Within r2SCAN+rVV10, the band of the Si-O stretch of OH bonded to Si (2 modes per cell) at the reacting site before the step O-H* + HfCl4 → O-HfCl3* + HCl on α-quartz SiO2(0001) with 9.7 geminal silanols per nm² (1.4 nm² cell) (remark: not checked against measurements) is found to have an infrared intensity (per cell, field normal to the surface) of 110 km/mol.